{"compound": "NaCd4P3", "space_group": "R-3m", "system": "(11-20) surface, 4.3 Å film", "method": "sX-LDA", "calculated minimum direct band gap [eV]": 0.900}